First-principles data

## La3YAl4O12 [Im-3m]
r²SCAN results
maximum zone-centre vibrational frequency of the computational cell: 765.1 cm⁻¹

## cubic ordered Al0.75In0.25N [P-43m]
PBEsol results
maximum zone-centre vibrational frequency of the computational cell: 674.3 cm⁻¹
energy of mixing ΔE_mix (reference states: AlN and InN, both in space group F-43m): 48.87 meV/atom

## monoclinic NaLaHfZrO6 [Cm]
MACE-MPA-0 (machine-learned potential) results
maximum zone-centre vibrational frequency of the computational cell: 749.2 cm⁻¹

## AlIn2B3N6 [P31m]
PET-MAD-S 1.6 (machine-learned potential) results
maximum zone-centre vibrational frequency of the computational cell: 1119 cm⁻¹

## cubic ordered Sc0.25Al0.75N [Pm-3m]
PBE results
maximum zone-centre vibrational frequency of the computational cell: 692.8 cm⁻¹
energy of mixing ΔE_mix (reference states: ScN and AlN, both in space group Fm-3m): 150.0 meV/atom

## trigonal Cd3Hg3S3Te2Se [P31m]
RPBE results
maximum zone-centre vibrational frequency of the computational cell: 239.1 cm⁻¹

## rhombohedral Ag2NbAsO6 [R32]
MACE-MPA-0 (machine-learned potential) results
remark: doubtful: it relaxed to a cell whose proportions differ from the given one's by over 8%
maximum zone-centre vibrational frequency of the computational cell: 823.4 cm⁻¹
energy of mixing ΔE_mix (reference states: AgAsO3 and AgNbO3, both in space group R-3c): 19.02 meV/atom

## TiGe2O6 [C2]
PBEsol results
maximum zone-centre vibrational frequency of the computational cell: 944.5 cm⁻¹
energy of mixing ΔE_mix (reference states: GeO2 and TiO2, both in space group P3121): -1.704 meV/atom

## cubic ordered Ta0.25Nb0.75C [Pm-3m]
r²SCAN results
maximum zone-centre vibrational frequency of the computational cell: 587.0 cm⁻¹
energy of mixing ΔE_mix (reference states: TaC and NbC, both in space group Fm-3m): -2.004 meV/atom

## alpha-NaFeO2-type potassium bismuth sulfide
r²SCAN results
maximum zone-centre vibrational frequency of the computational cell: 254.2 cm⁻¹

## AlB3N4, sheet
revPBE results
maximum zone-centre vibrational frequency of the computational cell: 1274 cm⁻¹

## tetragonal SrAl3Ga intermetallic [I-4m2]
PET-OMat-S (machine-learned potential) results
maximum zone-centre vibrational frequency of the computational cell: 344.3 cm⁻¹
energy of mixing ΔE_mix (reference states: SrAl4 and SrGa4, both in space group I4/mmm): 7.902 meV/atom

## cubic Ba2TiSnO6 (barium titanium tin oxide) [Fm-3m]
PBEsol results
maximum zone-centre vibrational frequency of the computational cell: 740.8 cm⁻¹

## cubic Sr2ZrTiO6 (strontium zirconium titanium oxide) [Fm-3m]
PBE results
maximum zone-centre vibrational frequency of the computational cell: 814.2 cm⁻¹

## cubic ordered Al0.75Ga0.25As [P-43m]
r²SCAN results
maximum zone-centre vibrational frequency of the computational cell: 381.2 cm⁻¹

## orthorhombic Co2Ni2AsP3 [Pmm2]
PET-OMat-S (machine-learned potential) results
maximum zone-centre vibrational frequency of the computational cell: 366.3 cm⁻¹